| compound | case | theory | remark | result |
|---|---|---|---|---|
| amorphous Al2O3 with 7.2 OH per nm² | reaction [C2H3O2]* + Mo(C6H6)2 → [C2H3O2]Mo(C6H6)* + C6H6 at a full inhibitor layer of acetic acid (bound by AcOH + OH* → C2H3O2* + H2O; 5.4 per nm²), less one molecule per cell,, 1.11 nm² cell, gas at 10 Pa | transition-state theory on HSE06-D3(BJ)//r²SCAN+rVV10 | not checked against measurements; a lower path may exist; a structure isn't fully relaxed; from a constrained structure, not a true saddle; one patch of a glass that a learned potential made; the constraint may raise the top; the reference layer relaxed to a lower form; the slab has a lower form; the true top may be higher; with estimated vibrations | log10 of the reaction probability at 250 °C -23.4 |
| a-InGaZnO4 model prepared by cooling at 270 K/ps | O atom (of a hydroxyl; neighbours In at 2.31 Å (which has 4 O), In at 2.40 Å (6 O), In at 2.46 Å (7 O), In at 2.57 Å (6 O); H at 0.976 Å; 0.98 Å from the defect) at interstitial H (charge -1; as a hydroxyl; nearest metals Zn at 2.3 Å, In at 2.5 Å, In at 2.6 Å, In at 2.7 Å and In at 2.9 Å) | LAK on r²SCAN geometries | such values missed their lab check; a learned potential made the glass; metals trap two of the electrons, and in HSE06 such forms are almost never as stable as charge +1 | ¹⁷O C_Q -5.43 MHz; quadrupole asymmetry parameter η 0.27 |
| reaction Ru(CH2CHCHCH2)(PhEt)(g) + 8 CH3OH(g) → Ru(s) + 8 CO(g) + 12 CH4(g) | PhEt: ethylbenzene | rev-vdW-DF2 | this method missed its lab check, putting depositions too far uphill | ΔE_rxn (electronic) -0.46 eV; reaction Gibbs energy at 200 °C with all gaseous species at partial pressures of 1 bar -8.97 eV; reaction Gibbs energy at 300 °C with all gaseous species at partial pressures of 1 bar -10.49 eV; reaction Gibbs energy at 400 °C with all gaseous species at partial pressures of 1 bar -11.99 eV |
| beta-silicon nitride | O-on-N substitution complexed with an O-on-N substitution, in its lowest form at each charge | DD-r²SCAN | not checked against measurements | P_min (q = 0), lowest principal value of the elastic dipole tensor Pij (P > 0 for expansion) 1.9 eV; P2 (q = 0), elastic dipole tensor eigenvalue with P1 ≤ P2 ≤ P3 (positive for expansion) 12.0 eV; largest principal value of the elastic dipole tensor in charge state 0 (positive for lattice expansion) 21.3 eV |
| monoclinic hafnia | Mn-on-Hf substitution, net spin 3 μB at charge 0 and 4 μB at charge -1 | r²SCAN | such barriers missed their lab check, and real ones can be far lower | Marcus barrier for conduction-band electron capture by the 0 charge state 0.58 eV |
| H2O2 adsorbed on bare Ti(0001) | coverage 0.84 per nm², reacted: split into 2 × OH (on Ti), 1 O-O bond opened | r²SCAN+rVV10 | the slab's magnetism is unchecked; the slab's magnetism is probably much exaggerated | non-local van der Waals contribution to the adsorption energy -0.22 eV |
| amorphous phase of In-Ga-Zn-O with 1:1:4 cation stoichiometry | In atom (neighbours O at 2.08, 2.10, 2.12, 2.16 and 2.36 Å; H at 2.41 Å; nearest metal Ga at 3.06 Å; 2.41 Å from the defect) at interstitial H (charge 0; as H on metal; nearest metals Zn at 1.8 Å, Zn at 2.0 Å, In at 2.4 Å, Zn at 2.6 Å and In at 3.0 Å) | r²SCAN | a learned potential made the glass; the structure isn't a minimum in HSE06; this method's Ga and In couplings were 30 to 70% too small in two measured radicals; the isotropic part lacks core polarization; this form is never the stable one in HSE06 | Fermi contact term for ¹¹⁵In -56.0 MHz; ¹¹⁵In hyperfine coupling tensor principal component (smallest in magnitude) -51.0 MHz; principal ¹¹⁵In hyperfine coupling constant of intermediate magnitude -58.0 MHz; ¹¹⁵In A-tensor principal value (largest by absolute value) -59.0 MHz |
| hydroxylated monoclinic ZrO2(-111), with 4.5 bridging OH per nm², carrying the product of O-H* + Ru(EtCp)2 → O-Ru(EtCp)* + EtCpH | H2 adsorbed, 1.33 nm² cell, gas at 10 Pa | transition-state theory on HSE06-D3(BJ)//r²SCAN+rVV10 | not checked against measurements; the precursor's own reaction is doubtful | log10(θ) at adsorption-desorption equilibrium for the intact molecule, 250 °C, reactions ignored -9.1 |